We ran r2SCAN on hexagonal TiRhAs (10-10) (#189) (d_slab = 5.6 Å) and found that its mean distance to the nearest neighbour is 2.525 Å, its distance between the film's outermost nuclei is 3.955 Å and its shortest distance between two atoms is 2.442 Å.
When tetragonal CaRuCoAs2 (100) (#119) (d_slab = 5.9 Å) is calculated with PBEsol, the mean distance to the nearest neighbour is 2.457 Å, the distance between the film's outermost nuclei is 4.200 Å and the shortest distance between two atoms is 2.253 Å.
We ran r2SCAN on the (010) surface of Ga2SSeTe (Cc) (13.7 Å film) and found that its mean distance to the nearest neighbour is 2.341 Å, its distance between the film's outermost nuclei is 12.93 Å and its shortest distance between two atoms is 2.072 Å.
We ran PBEsol on a (010)-cut slab of magnesium telluride (MgTe) (≈14 Å thick, Te → Se substitution at the outermost Te sites) and found that its mean distance to the nearest neighbour is 2.672 Å, its height between the outermost atoms is 11.10 Å and its distance from a replaced site to the nearest atom of the rest of the film is 2.543 Å.
When the (100) surface of BeCd3Te4 (I-42m) (9.4 Å film) is calculated with HSE06, the mean distance to the nearest neighbour is 2.555 Å, the distance between the film's outermost nuclei is 9.939 Å and the shortest distance between two atoms is 2.379 Å.
We ran r2SCAN on trigonal CsMoTeO6 (11-20) (#149) (d_slab = 8.0 Å) and found that its mean distance to the nearest neighbour is 1.989 Å, its distance between the film's outermost nuclei is 8.334 Å and its shortest distance between two atoms is 1.696 Å.
When hexagonal Mg3La3PdIn2 (10-10) (#189) (d_slab = 19.8 Å) is calculated with r2SCAN, the mean distance to the nearest neighbour is 3.000 Å, the distance between the film's outermost nuclei is 18.43 Å and the shortest distance between two atoms is 2.911 Å.
We ran PBEsol on a (110)-cut slab of RhCo (film thickness ~9 Å, {100}-oriented with respect to the parent cubic axes, Nb in place of the outermost Co) and found that its mean distance to the nearest neighbour is 2.555 Å, its height between the outermost atoms is 7.651 Å and its distance from a replaced site to the nearest atom of the rest of the film is 2.555 Å.
When orthorhombic In2PSb (100) (#46) (d_slab = 10.9 Å) is calculated with r2SCAN, the mean distance to the nearest neighbour is 2.618 Å, the distance between the film's outermost nuclei is 9.563 Å and the shortest distance between two atoms is 2.513 Å.
When the (100) surface of ScTe4 (P4/mcc) (12.6 Å film) is calculated with r2SCAN, the mean distance to the nearest neighbour is 2.838 Å, the distance between the film's outermost nuclei is 10.40 Å and the shortest distance between two atoms is 2.763 Å.
We ran r2SCAN on tetragonal Sc5Ag4In (110) (#123) (d_slab = 9.6 Å) and found that its mean distance to the nearest neighbour is 2.871 Å, its distance between the film's outermost nuclei is 7.701 Å and its shortest distance between two atoms is 2.788 Å.
We ran PBEsol on rhombohedral CdSn3Se4 (10-10) (#166) (d_slab = 3.6 Å) and found that its mean distance to the nearest neighbour is 2.657 Å, its distance between the film's outermost nuclei is 3.687 Å and its shortest distance between two atoms is 2.500 Å.
We ran r2SCAN on tetragonal CrCuAl (001) (#129) (d_slab = 8.4 Å) and found that its mean distance to the nearest neighbour is 2.437 Å, its distance between the film's outermost nuclei is 7.063 Å and its shortest distance between two atoms is 2.355 Å.
We ran r2SCAN on triclinic W2Mo13 (010) (#2) (d_slab = 12.8 Å) (remark: doubtful: a label or description may not fit the structure that was computed) and found that its mean distance to the nearest neighbour is 2.620 Å, its distance between the film's outermost nuclei is 11.23 Å and its shortest distance between two atoms is 2.516 Å.
We ran r2SCAN on tetragonal Ti3WNi2 (101) (#123) (d_slab = 11.7 Å) and found that its mean distance to the nearest neighbour is 2.553 Å, its distance between the film's outermost nuclei is 10.39 Å and its shortest distance between two atoms is 2.466 Å.
When a sheet of Sn2ZnO3 (Pmmn) (1 layer) is calculated with HSE06+D3, the mean distance to the nearest neighbour is 2.046 Å, the height between the outermost atoms is 2.816 Å, the lattice constant a is 3.709 Å and the lattice constant b is 11.42 Å.
We ran r2SCAN on the (100) surface of Fe5B2 (Cmmm) (4.3 Å film) and found that its mean distance to the nearest neighbour is 2.060 Å, its distance between the film's outermost nuclei is 2.898 Å and its shortest distance between two atoms is 1.765 Å.
We ran r2SCAN on cubic Ti2MoPd (110) (#225) (d_slab = 8.8 Å) and found that its mean distance to the nearest neighbour is 2.625 Å, its distance between the film's outermost nuclei is 6.529 Å and its shortest distance between two atoms is 2.593 Å.
When the (11-20) surface of Hf4C2AsTe (P-6m2) (6.9 Å film) is calculated with r2SCAN, the mean distance to the nearest neighbour is 2.344 Å, the distance between the film's outermost nuclei is 6.546 Å and the shortest distance between two atoms is 2.172 Å.
We ran HSE06 on the (010) surface of CdSnZnO3 (P21/m) (8.8 Å film) and found that its mean distance to the nearest neighbour is 2.026 Å, its distance between the film's outermost nuclei is 6.435 Å and its shortest distance between two atoms is 1.885 Å.
When trigonal InGaAsSb (11-20) (#156) (d_slab = 4.3 Å) is calculated with PBEsol, the mean distance to the nearest neighbour is 2.501 Å, the distance between the film's outermost nuclei is 2.757 Å and the shortest distance between two atoms is 2.410 Å.
When the (111) surface of Y6In2C (Fm-3m) (22.4 Å film) is calculated with r2SCAN, the mean distance to the nearest neighbour is 2.635 Å, the distance between the film's outermost nuclei is 19.97 Å and the shortest distance between two atoms is 2.377 Å.
We ran PBEsol on a (010)-cut slab of La5FeAg2 (approximately 12 Å thick, indexed in the ordered unit cell, with Ce on the outermost La sites) and found that its mean distance to the nearest neighbour is 2.735 Å and its height between the outermost atoms is 10.25 Å.
We ran PBEsol on monoclinic Fe3Co2Ni7 (001) (#5) (d_slab = 18.1 Å) and found that its mean distance to the nearest neighbour is 2.434 Å, its distance between the film's outermost nuclei is 16.05 Å and its shortest distance between two atoms is 2.394 Å.
When tetragonal Ta4PtNi (101) (#124) (d_slab = 5.9 Å) is calculated with r2SCAN, the mean distance to the nearest neighbour is 2.555 Å, the distance between the film's outermost nuclei is 4.280 Å and the shortest distance between two atoms is 2.439 Å.
We ran r2SCAN on tetragonal NaAlSi (100) (#129) (d_slab = 10.3 Å) and found that its mean distance to the nearest neighbour is 2.705 Å, its distance between the film's outermost nuclei is 8.368 Å and its shortest distance between two atoms is 2.425 Å.
We ran r2SCAN on orthorhombic SrAu2SiSe4 (100) (#23) (d_slab = 13.1 Å) and found that its mean distance to the nearest neighbour is 2.434 Å, its distance between the film's outermost nuclei is 13.52 Å and its shortest distance between two atoms is 2.269 Å.
We ran r2SCAN on monoclinic Ca2Cu2Sn (010) (#15) (d_slab = 8.4 Å) and found that its mean distance to the nearest neighbour is 2.677 Å, its distance between the film's outermost nuclei is 6.713 Å and its shortest distance between two atoms is 2.389 Å.
We ran r2SCAN on the (101) surface of RhPd4Zn5 (P4/mmm) (5.9 Å film) and found that its mean distance to the nearest neighbour is 2.514 Å, its distance between the film's outermost nuclei is 5.396 Å and its shortest distance between two atoms is 2.462 Å.
When a (110) slab of orthorhombic disodium peroxide (NaO) (#64) (d_slab = 6.4 Å) is calculated with HSE06, the mean distance to the nearest neighbour is 1.880 Å, the distance between the film's outermost nuclei is 5.063 Å and the shortest distance between two atoms is 1.495 Å.
When trigonal CaSn2Te3 (11-20) (#164) (d_slab = 11.1 Å) is calculated with HSE06, the mean distance to the nearest neighbour is 3.037 Å, the distance between the film's outermost nuclei is 9.041 Å and the shortest distance between two atoms is 2.983 Å.
We ran PBEsol on the (100) surface of ZrV2B2 (I4/mmm) (5.1 Å film) and found that its mean distance to the nearest neighbour is 2.098 Å, its distance between the film's outermost nuclei is 3.428 Å and its shortest distance between two atoms is 1.727 Å.